According to PBEsol, rutile TiO₂ with 3 Ti replaced by Zr in a supercell of 8 formula units (one quasi-random cell, stress-free, space group Cm, the ideal rutile cell's axes a ≤ b, single domain at 0 K and fixed strain) (remark: the same calculation in r2SCAN+rVV10 missed its lab check; the cell is polar, so this may be a frozen ferroelectric's response; undoped rutile TiO2 comes out much too soft) has a lowest eigenvalue of ε(0) of 51.9, a principal static dielectric constant ε2 (ε1 ≤ ε2 ≤ ε3) of 83.7 and a static dielectric constant εs (largest principal component) of 98.6.
According to PBEsol, the Ruddlesden-Popper phase Sr₃Zr₂O₇ ((001) film at 0% biaxial strain, space group Cmc21, the ideal Ruddlesden-Popper cell's axes a ≤ b, single domain at 0 K and fixed strain) (remark: not checked against measurements) has a lowest eigenvalue of ε(0) of 19.2, a principal static dielectric constant ε2 (ε1 ≤ ε2 ≤ ε3) of 29.1 and a static dielectric constant εs (largest principal component) of 36.0.
At the PBEsol level, perovskite BaTiO₃ with 1 Ca substituting for Ti and 1 O vacancy per 8 formula units (lowest arrangement found, stress-free, space group P1, pseudocubic axes a ≤ b ≤ c, single domain at 0 K and fixed strain) (remark: the same calculation in r2SCAN+rVV10 missed its lab check; a lower form of the perovskite cell exists; a very soft mode makes the permittivity uncertain along one axis; functionals give different space groups; the cell is polar, so this may be a frozen ferroelectric's response) shows a lowest eigenvalue of ε(0) of 22.8, a principal static dielectric constant ε2 (ε1 ≤ ε2 ≤ ε3) of 26.3 and a static dielectric constant εs (largest principal component) of 292.
According to r2SCAN+rVV10 with PBEsol's Born charges and ε∞, the Ruddlesden-Popper phase Sr₃Hf₂O₇ ((001) film at -2% biaxial strain, space group C2/c, the ideal Ruddlesden-Popper cell's axes a ≤ b, single domain at 0 K and fixed strain) (remark: not checked against measurements) has a lowest eigenvalue of ε(0) of 16.4, a principal static dielectric constant ε2 (ε1 ≤ ε2 ≤ ε3) of 27.0 and a static dielectric constant εs (largest principal component) of 32.2.
At the LDA level, the 8-formula-unit CaTiO₃ perovskite supercell with 3 La substituted for Ca and 3 Al for Ti (one quasi-random cell, stress-free, space group P1, pseudocubic axes a ≤ b ≤ c, single domain at 0 K and fixed strain) (remark: the same calculation in r2SCAN+rVV10 missed its lab check; the perovskite cell's tilts and polarity may come from its cation order; the cell is polar, so this may be a frozen ferroelectric's response; r2SCAN+rVV10 overestimates undoped CaTiO3's permittivity) shows a lowest eigenvalue of ε(0) of 39.7, a principal static dielectric constant ε2 (ε1 ≤ ε2 ≤ ε3) of 58.7 and a static dielectric constant εs (largest principal component) of 75.3.
According to PBEsol, anatase TiO₂ with 4 Ti replaced by Hf in a supercell of 8 formula units (one quasi-random cell, stress-free, space group P21, the ideal anatase cell's axes a ≤ b, single domain at 0 K and fixed strain) (remark: the same calculation in r2SCAN+rVV10 missed its lab check; the cell is polar, so this may be a frozen ferroelectric's response) has a lowest eigenvalue of ε(0) of 17.4, a principal static dielectric constant ε2 (ε1 ≤ ε2 ≤ ε3) of 39.0 and a static dielectric constant εs (largest principal component) of 65.3.
At the r2SCAN+rVV10 with PBEsol's Born charges and ε∞ level, anatase TiO2 with 2 Al for Ti and 2 F for O in 8 formula units (lowest arrangement found, stress-free, space group P2221, the ideal anatase cell's axes a ≤ b, single domain at 0 K and fixed strain) (remark: this method missed its lab check) shows a lowest eigenvalue of ε(0) of 14.3, a principal static dielectric constant ε2 (ε1 ≤ ε2 ≤ ε3) of 35.7 and a static dielectric constant εs (largest principal component) of 37.9.
According to PBEsol, anatase TiO2 with 1 B for Ti and 1 F for O in 8 formula units (lowest arrangement found, stress-free, space group P1, the ideal anatase cell's axes a ≤ b, single domain at 0 K and fixed strain) (remark: the same calculation in r2SCAN+rVV10 missed its lab check; the cell is polar, so this may be a frozen ferroelectric's response) has a lowest eigenvalue of ε(0) of 25.4, a principal static dielectric constant ε2 (ε1 ≤ ε2 ≤ ε3) of 39.7 and a static dielectric constant εs (largest principal component) of 52.3.
At the r2SCAN+rVV10 with PBEsol's Born charges and ε∞ level, anatase-structured TiO₂ ((112) film at -1% biaxial strain, space group C2/c, the ideal anatase cell's axes a ≤ b, single domain at 0 K and fixed strain) (remark: this method missed its lab check) shows a lowest eigenvalue of ε(0) of 26.9, a principal static dielectric constant ε2 (ε1 ≤ ε2 ≤ ε3) of 53.5 and a static dielectric constant εs (largest principal component) of 57.2.
At the LDA level, TiO₂ in the rutile structure with Bi on 2 of the Ti sites and 1 O site left vacant in 8 formula units (lowest arrangement found, stress-free, space group Cm, the ideal rutile cell's axes a ≤ b, single domain at 0 K and fixed strain) (remark: the same calculation in r2SCAN+rVV10 missed its lab check; the cell is polar, so this may be a frozen ferroelectric's response; undoped rutile TiO2 comes out much too soft) shows a lowest eigenvalue of ε(0) of 21.2, a principal static dielectric constant ε2 (ε1 ≤ ε2 ≤ ε3) of 39.7 and a static dielectric constant εs (largest principal component) of 41.7.
According to r2SCAN+rVV10 with PBEsol's Born charges and ε∞, Dy-doped rutile TiO₂ with 1 Dy replacing Ti and 1 interstitial H per 8 formula units (lowest arrangement found, stress-free, space group P1, the ideal rutile cell's axes a ≤ b, single domain at 0 K and fixed strain) (remark: this method missed its lab check; the cell is polar, so this may be a frozen ferroelectric's response; undoped rutile TiO2 comes out much too soft) has a lowest eigenvalue of ε(0) of 29.4, a principal static dielectric constant ε2 (ε1 ≤ ε2 ≤ ε3) of 69.6 and a static dielectric constant εs (largest principal component) of 102.
At the LDA level, anatase TiO₂ with 4 Ti replaced by Te in a supercell of 8 formula units (one quasi-random cell, stress-free, space group P1, the ideal anatase cell's axes a ≤ b, single domain at 0 K and fixed strain) (remark: the same calculation in r2SCAN+rVV10 missed its lab check; the anatase cell is partly reconstructed; functionals give different forms of the anatase cell; the cell is polar, so this may be a frozen ferroelectric's response) shows a lowest eigenvalue of ε(0) of 25.8, a principal static dielectric constant ε2 (ε1 ≤ ε2 ≤ ε3) of 31.0 and a static dielectric constant εs (largest principal component) of 50.1.
At the PBEsol level, a rutile (110) TiO₂/GeO₂ SL (2 and 2 cation planes in turn, stress-free, space group Pmma, the ideal rutile cell's axes a ≤ b, single domain at 0 K and fixed strain) (remark: the same calculation in r2SCAN+rVV10 missed its lab check; the soft mode is very sensitive to the pseudopotentials; undoped rutile TiO2 comes out much too soft) shows a lowest eigenvalue of ε(0) of 30.0, a principal static dielectric constant ε2 (ε1 ≤ ε2 ≤ ε3) of 56.5 and a static dielectric constant εs (largest principal component) of 474.
At the r2SCAN+rVV10 with PBEsol's Born charges and ε∞ level, the Ruddlesden-Popper phase Ca₃Ti₂O₇ ((001) film at 0% biaxial strain, space group Cmc21, the ideal Ruddlesden-Popper cell's axes a ≤ b, single domain at 0 K and fixed strain) (remark: this method missed its lab check; the cell is polar, so this may be a frozen ferroelectric's response) shows a lowest eigenvalue of ε(0) of 25.9, a principal static dielectric constant ε2 (ε1 ≤ ε2 ≤ ε3) of 96.7 and a static dielectric constant εs (largest principal component) of 101.
According to PBEsol, anatase TiO2 with 4 In for Ti and 2 O vacancies in 8 formula units (lowest arrangement found, stress-free, space group C2/m, the ideal anatase cell's axes a ≤ b, single domain at 0 K and fixed strain) (remark: the same calculation in r2SCAN+rVV10 missed its lab check; the anatase cell is partly reconstructed) has a lowest eigenvalue of ε(0) of 11.4, a principal static dielectric constant ε2 (ε1 ≤ ε2 ≤ ε3) of 11.8 and a static dielectric constant εs (largest principal component) of 18.9.
At the PBEsol level, perovskite-structured NaTaO₃ ((001) film at -1% biaxial strain, space group Pnma, pseudocubic axes a ≤ b, single domain at 0 K and fixed strain) (remark: the same calculation in r2SCAN+rVV10 missed its lab check; the soft mode is very sensitive to the pseudopotentials) shows a lowest eigenvalue of ε(0) of 104, a principal static dielectric constant ε2 (ε1 ≤ ε2 ≤ ε3) of 116 and a static dielectric constant εs (largest principal component) of 280.
According to r2SCAN+rVV10 with PBEsol's Born charges and ε∞, perovskite-structured KNbO₃ ((001) film at +2% biaxial strain, space group Amm2, pseudocubic axes a ≤ b, single domain at 0 K and fixed strain) (remark: this method missed its lab check; the cell is polar, so this may be a frozen ferroelectric's response) has a lowest eigenvalue of ε(0) of 15.5, a principal static dielectric constant ε2 (ε1 ≤ ε2 ≤ ε3) of 23.4 and a static dielectric constant εs (largest principal component) of 103.
According to r2SCAN+rVV10 with PBEsol's Born charges and ε∞, perovskite SmScO3 (stress-free, space group Pnma, pseudocubic axes a ≤ b ≤ c, single domain at 0 K and fixed strain) has a lowest eigenvalue of ε(0) of 21.7, a principal static dielectric constant ε2 (ε1 ≤ ε2 ≤ ε3) of 24.8 and a static dielectric constant εs (largest principal component) of 25.4.
At the r2SCAN+rVV10 with PBEsol's Born charges and ε∞ level, SrTiO₃ (perovskite, 8 f.u.) with 1 Al-for-Ti and 1 Ta-for-Ti substitutions (lowest arrangement found, stress-free, space group Pm, pseudocubic axes a ≤ b ≤ c, single domain at 0 K and fixed strain) (remark: this method missed its lab check; functionals disagree over twofold along one direction; the cell is polar, so this may be a frozen ferroelectric's response; omits the quantum motion that keeps real SrTiO3 non-polar) shows a lowest eigenvalue of ε(0) of 94.3, a principal static dielectric constant ε2 (ε1 ≤ ε2 ≤ ε3) of 107 and a static dielectric constant εs (largest principal component) of 331.
According to r2SCAN+rVV10 with PBEsol's Born charges and ε∞, the Ruddlesden-Popper phase Ca₂SnO₄ (stress-free, space group Pbca, the ideal Ruddlesden-Popper cell's axes a ≤ b, single domain at 0 K and fixed strain) has a lowest eigenvalue of ε(0) of 10.9, a principal static dielectric constant ε2 (ε1 ≤ ε2 ≤ ε3) of 12.6 and a static dielectric constant εs (largest principal component) of 13.5.
According to PBEsol, Y-doped rutile TiO₂ with 1 Y replacing Ti and 1 interstitial H per 16 formula units (lowest arrangement found, stress-free, space group P1, the ideal rutile cell's axes a ≤ b, single domain at 0 K and fixed strain) (remark: the same calculation in r2SCAN+rVV10 missed its lab check; the rutile cell can't hold a distortion that may lower it; the cell is polar, so this may be a frozen ferroelectric's response; undoped rutile TiO2 comes out much too soft) has a lowest eigenvalue of ε(0) of 178, a principal static dielectric constant ε2 (ε1 ≤ ε2 ≤ ε3) of 249 and a static dielectric constant εs (largest principal component) of 319.
At the PBEsol level, rutile TiO₂ with 5 Ti replaced by Sn in a supercell of 8 formula units (one quasi-random cell, stress-free, space group Imm2, the ideal rutile cell's axes a ≤ b, single domain at 0 K and fixed strain) (remark: the same calculation in r2SCAN+rVV10 missed its lab check; undoped rutile TiO2 comes out much too soft) shows a lowest eigenvalue of ε(0) of 25.3, a principal static dielectric constant ε2 (ε1 ≤ ε2 ≤ ε3) of 27.2 and a static dielectric constant εs (largest principal component) of 29.4.
At the r2SCAN+rVV10 with PBEsol's Born charges and ε∞ level, TiO₂ in the rutile structure with Al on 2 of the Ti sites and 1 O site left vacant in 8 formula units (lowest arrangement found, (101) film at +2% biaxial strain, space group P1, the ideal rutile cell's axes, single domain at 0 K and fixed strain) (remark: this method missed its lab check; the cell is polar, so this may be a frozen ferroelectric's response; undoped rutile TiO2 comes out much too soft) shows a lowest eigenvalue of ε(0) of 24.2, a principal static dielectric constant ε2 (ε1 ≤ ε2 ≤ ε3) of 31.1 and a static dielectric constant εs (largest principal component) of 80.3.
According to PBEsol, rutile TiO2 with 2 Al for Ti and 1 O vacancy in 8 formula units (lowest arrangement found, (101) film strained 50% of the way to the lattice of SnO2, space group P1, the ideal rutile cell's axes, single domain at 0 K and fixed strain) (remark: the same calculation in r2SCAN+rVV10 missed its lab check; the cell is polar, so this may be a frozen ferroelectric's response; undoped rutile TiO2 comes out much too soft) has a lowest eigenvalue of ε(0) of 21.7, a principal static dielectric constant ε2 (ε1 ≤ ε2 ≤ ε3) of 35.0 and a static dielectric constant εs (largest principal component) of 107.